crystal	case	method	remark	result
Rh(CH2CHCH2)(CO)2 adsorbed on Rh(211) precovered with 7.5 CO per nm²	1.07 nm² cell	rev-vdW-DF2	the layer rearranges into a higher form than its reference, and a lower one may exist	net Bader charge of the adsorbate 0.07 e; adsorbate-induced work function change -0.32 eV; highest harmonic vibrational frequency of the adsorbate 3125 cm^-1
CH3C(CH)OH adsorbed on the Ir(100) surface	-	rev-vdW-DF2	-	net Bader charge of the adsorbate -0.26 e; ΔΦ_ads at an area of 1.19 nm² per adsorbate -0.68 eV; highest harmonic vibrational frequency of the adsorbate 3483 cm^-1
PH3* on bixbyite Y2O3(111) fluorinated to 9.3 F per nm²	not dissociated, surface concentration 0.52E14 cm-2	r2SCAN+rVV10	one of several forms of this termination	net Bader charge of the adsorbate 0.07 e; adsorbate-induced shift of the vacuum level -0.32 eV
Si3H8 adsorbed on Si-terminated C54-TiSi2(111) precovered with 10.3 CH3 per nm²	1.36 nm² cell	rev-vdW-DF2	the surface itself rearranges; it may split as it lands; the layer has a lower arrangement that the search missed; may include a further rebuilding of the surface	net Bader charge of the adsorbate 0.00 e; adsorbate-induced work function change -0.01 eV; highest harmonic vibrational frequency of the adsorbate 2164 cm^-1
EtOH adsorbed on 4H-SiC(000-1), with one H on each top C atom	not dissociated, surface concentration 1.02E14 cm-2	r2SCAN+rVV10	-	net Bader charge of the adsorbate -0.02 e; adsorbate-induced shift of the vacuum level 0.22 eV
NH3 adsorbed on Ru(0001) precovered with 1.9 Me-amd per nm²	1.59 nm² cell, Me-amd: N,N'-dimethylacetamidinate	rev-vdW-DF2	-	net Bader charge of the adsorbate 0.08 e; adsorbate-induced work function change -0.21 eV; highest harmonic vibrational frequency of the adsorbate 3419 cm^-1
NiCp2 adsorbed on Ni/Si-terminated NiSi(111) precovered with 7.8 Ni per nm²	slab cell with a surface area of 1.54 nm²	rev-vdW-DF2	an adsorbate's ring lies on the surface, and has nearly left its metal	net Bader charge of the adsorbate -0.51 e; adsorbate-induced work function change -0.67 eV; highest harmonic vibrational frequency of the adsorbate 3172 cm^-1
atomic N adsorbed on Si-terminated NbSi2(10-12) precovered with 15.6 Si per nm²	1.53 nm² cell	rev-vdW-DF2	the surface itself rearranges; the layer rearranges into a lower form than its reference; the layer has a lower arrangement that the search missed; the layer is metastable	net Bader charge of the adsorbate -2.24 e; adsorbate-induced work function change -0.06 eV; highest harmonic vibrational frequency of the adsorbate 714 cm^-1
CH3 adsorbate on the IrAl(110) slab with mixed Al–Ir termination and a pre-existing adlayer of 2.9 CH2CHCH2 units per nm²	slab cell with a surface area of 1.02 nm²	rev-vdW-DF2	-	net Bader charge of the adsorbate -0.23 e; adsorbate-induced work function change -0.05 eV; highest harmonic vibrational frequency of the adsorbate 3012 cm^-1
H adatom on Si-terminated RhSi(011) (MnP type, b < a < c setting) with 20.2 Rh nm⁻² preadsorbed	slab cell with a surface area of 1.58 nm²	rev-vdW-DF2	-	net Bader charge of the adsorbate -0.15 e; adsorbate-induced work function change 0.00 eV; highest harmonic vibrational frequency of the adsorbate 1155 cm^-1